DFT results

Compound, System, Functional, Remark, Result
perovskite-phase SrZrO3 with 1 zinc substituted for zirconium and 1 oxygen vacancy for every 8 formula units, "lowest-energy configuration found, zero stress, space group P1, pseudocubic axes with a ≤ b ≤ c", r2SCAN+rVV10, not checked against measurements, lattice parameter along the a axis 4.083 angstrom; b-axis lattice constant 4.087 angstrom; c lattice parameter 4.093 angstrom; V/f.u. 68.30 Å3; average cation–anion–cation bond angle between linked octahedra 156.4 °; maximum angular distortion of the unit cell from 90° 0.3 °
bare Rh(111) slab, "surface Rh atom (bonded to 9 Rh, and to In of the adsorbate; 0.1 Å below the adsorbate-free surface's top heavy atom; one of 3 alike) beside intact adsorbed InCl3, adsorbate coverage of 1.01 per nm²", PBEsol ΔSCF on r2SCAN+rVV10 geometries, "its lab check passed, but had no case like this; at best metastable, as a reacted form is lower", "Rh 3d5/2 BE (vs. EF, one-point calibration to experiment) 306.73 eV; Rh 3d5/2 relative binding energy (substrate line set to zero) -0.48 eV"
ferroelectric orthorhombic hafnium(IV) oxide, "Cr_{i} migration, path: the lowest for long-range travel along one line, charge 0", GGA-PBEsol, a change of spin could lower the barrier; the supercell may bias an open shell's anisotropy; not checked against measurements, "rate of change of the diffusion barrier with equibiaxial tensile strain in the (001) plane -127 meV/%; dE_m/dε (uniaxial stress ∥ [100], tensile ε > 0) -51 meV/%"
"the aqueous cleavage of the Ge-Ge bond of Ge(OH)-Ge at a corner of a ten-atom cage cut from germanium and capped with H, as on a (111) face (a cluster model of germanium) by water", "3 further explicit waters, in pure water, associative path", ωB97M-V/SMD//B3LYP-D4, "this method missed its lab check; no saddle was found, so a constrained structure stands in for it", electronic energy of TS2 (Ge–Ge bond cleavage) relative to separated reactants 95.3 kJ/mol